Simulation summary

Calculations on an O vacancy with added NH near the interface of SiO2 on relaxed Si0.25Ge0.75(001) (0.0 Å into the amorphous SiO2 from interface 1) with HISS (remark: one site in one model; not checked against measurements) yield a passivation ΔE referenced to molecular N$_{2}$ and H$_{2}$, midgap Fermi level of Si$_{0.25}$Ge$_{0.75}$, negative if exothermic of -1.95 eV and a passivation reaction energy (negative if exothermic) from NH3, releasing H2 (Fermi level at mid-gap of Si0.25Ge0.75) of -0.73 eV.
With HISS, we obtain for a V_S–NH complex near the a-Al$_{2}$O$_{3}$/monolayer MoS$_{2}$ interface (at a depth of 1.5 Å in single-layer MoS$_{2}$ from interface 1) (remark: one site in one model; not checked against measurements) a passivation reaction energy (negative if exothermic) exchanging atoms with N2 molecules and H2 molecules (Fermi level at mid-gap of monolayer MoS2) of -2.90 eV and a passivation reaction energy (negative if exothermic) from NH3, releasing H2 (Fermi level at mid-gap of monolayer MoS2) of -1.67 eV.